Calculated properties

[DFT-r2SCAN] Os2TiAl (P4/mmm, tetragonal), (110)-oriented surface: surface energy = 2.85 J/m²
[DFT-r2SCAN] Gd2Fe3Ni7 (Cmmm, orthorhombic), (010)-oriented surface: surface energy = 1.92 J/m²